First-principles data

crystal & symmetry & system & method & remark & result & experiment \\
\hline
rhombohedral CdKN₃O₆ & R3 & - & LDA & - & calculated largest Eg near the Fermi energy 2.238 eV; calculated HOMO-LUMO gap 2.238 eV & - \\
trigonal TaHfCN(11-20) slab & P3m1 & 7.7 Å film & HSE & - & calculated electronic band gap 0.00 eV & - \\
HfZr2MoC4 & C2/m & (010) surface, 6.4 Å film & GGA-PBEsol & - & γ_surf 3.16 J/m^2 & - \\
rhombohedral Sc₃Ge₂ & R-3 & Sc-site Ta (13-fold site), 1 in 18 & HISS & - & density of states within about 0.4 eV of the Fermi energy 0.419 states/eV per atom & - \\
tetragonal InRh₂Ta₂(101) slab & I4/mmm & 9.3 Å film & HSE & - & calculated electronic band gap 0.00 eV & - \\
tetragonal Ir₆Zr₂B & P4/mmm & - & r2SCAN-L & - & density of states within about 0.4 eV of the Fermi energy 0.408 states/eV per atom & - \\
BaI4 & P-1 & - & r2SCAN+D3(BJ)-ATM & - & calculated minimum vertical band gap 1.906 eV & - \\
Ba2Sr3Pd & Immm & - & rMS-RPBEl & doubtful: it includes the strain energy of another functional's geometry & ΔEf -0.19 eV atom⁻¹ & - \\
CaCd2 & P63/mmc & Na substituting for Ca, 1 in 12 & r²SCAN & - & lattice constant a 5.990 Å; c lattice constant 9.594 Å; mean distance between the dopant and its 16 nearest neighbours 3.519 Å; change in average atomic volume -0.178 % & - \\
tetragonal Ag₃ZnCu₂Y₆ & I4mm & - & r²SCAN & - & bulk modulus B 71 GPa & - \\
tetragonal Zn₂Cu₂La & I4/mmm & neutral interstitial Cu, 25-atom cell & HSE12 & - & density of states within about 0.4 eV of the Fermi energy 0.455 states/eV per atom & - \\
CoNi2Cu & P4/mmm & (110) surface, 3.5 Å film & HSE & doubtful: it includes the strain energy of another functional's geometry & γ_surf 1.57 J/m^2 & - \\
monoclinic AgCu₅O₂ & Cm & - & vdW-DF-cx & - & calculated electronic band gap 0.00 eV & - \\
monoclinic Sn₂NiCu₃Ag₂ & Pm & neutral Ag-on-Cu antisite defect (site 3 of 3), 32-atom cell, from the pure elements & GGA-PBEsol & - & energy of formation 0.04 eV & - \\
orthorhombic In₃Pt₅ & Pbam & - & GGA-PBEsol & - & shear sound speed (polycrystalline) 1.709 km/s; Debye temperature from elastic constants 225.2 K & - \\
Mg3AuZn2 & P4/mmm & (110) surface, 9.3 Å film & HSE & doubtful & density of states within about 0.2 eV of the Fermi energy 0.304 states/eV per atom & - \\
Cs2BaI4 & C2/m & (010) surface, 7.6 Å film & GGA-PBEsol & - & electron affinity χ 2.24 eV & - \\
tetragonal Mn₂CaBaO₅ & P4/mmm & Ca-site Na, 1 in 4 & r2SCAN+rVV10 & not the ground state & density of states within about 0.4 eV of the Fermi energy 0.165 states/eV per atom; spin polarization around the Fermi energy 99.52 %; net μ_spin per cell 31 Bohr magnetons; largest single-site spin moment (m_max) 3.348 Bohr magnetons & - \\
MnFeS3 & P21/m & (010) surface, 8.1 Å film & LDA & doubtful & net spin moment 0.28 μB per atom & - \\
HgZn2S2Se & P3m1 & - & r2SCAN+D3(BJ)-ATM & - & calculated largest Eg near the Fermi energy 1.022 eV; calculated HOMO-LUMO gap 1.022 eV & - \\
trigonal In₃Pt₂ & P-3m1 & In-site Au (11-fold site), 1 in 18 & OFR2 & - & density of states within about 0.4 eV of the Fermi energy 0.259 states/eV per atom & - \\
corundum-type vanadium trioxide & R-3c & vanadium-site Mn, 1 in 16 & r2SCAN+rVV10 & - & density of states within about 0.4 eV of the Fermi energy 0.453 states/eV per atom; spin polarization around the Fermi energy 99.24 %; net μ_spin per cell 34 Bohr magnetons; largest single-site spin moment (m_max) 4.035 Bohr magnetons & - \\
tetragonal SnHfO₄ & P-42₁m & neutral Sn-on-Hf antisite defect, 24-atom cell & DSH & - & calculated largest Eg near the Fermi energy 5.178 eV; calculated HOMO-LUMO gap 5.178 eV & - \\
bridgmanite (magnesium metasilicate) & Pnma & Mg-site Bi, 1 in 8 & GGA-PBEsol & - & ΔE_sub 9.06 eV & - \\
rhombohedral ordered Ga₀.₇₅Al₀.₂₅N & R3m & N-site C (site 4 of 4), 1 in 16 & ωB97X & - & calculated largest Eg near the Fermi energy 3.004 eV; calculated HOMO-LUMO gap 0.000 eV; net μ_spin per cell 1 Bohr magnetons; largest single-site spin moment (m_max) 0.371 Bohr magnetons & Ga0.75Al0.25N (alloy): optical gap = 4.2 eV (film, nanostructure, 10 K, approximate absorption edge, waveguide layer in GaN quantum dot heterostructure, photoluminescence excitation) \\
tetragonal ordered Zr₀.₅Ti₀.₅Fe(110) slab & P4/mmm & 8.5 Å film & HSE12s & - & calculated electronic band gap 0.00 eV & - \\
SnGe4Se2Te3 & R3m & (11-20) surface, 8.3 Å film & HSE & - & calculated electronic band gap 0.95 eV & - \\
trigonal Mo₂WO₈ & P-3m1 & two-dimensional structure, 1 layer & r2SCAN+rVV10 & - & ΔEf -2.01 eV atom⁻¹ & - \\
monoclinic Nb₅SiAs₂ & C2/c & neutral Nb-on-As antisite defect, 32-atom cell, from the pure elements & GGA-PBEsol & doubtful: it relaxed to a cell whose proportions differ from the given one's by over 8% & energy of formation 2.67 eV & - \\
TiWCu & - & (100) film, about 8 Å thick (on the ordered crystal's own axes) & HSE & - & density of states within about 0.2 eV of the Fermi energy 0.681 states/eV per atom & - \\
Ti5Se4 & I4/m & P substituting for Se, 1 in 12 & GGA-PBEsol & - & density of states within about 0.4 eV of the Fermi energy 0.776 states/eV per atom & - \\
t-hafnium dioxide & - & Hf-site Ce, 1 in 8 & GGA-PBEsol & doubtful: two programs disagree under PBEsol & ΔE_sub 0.72 eV & - \\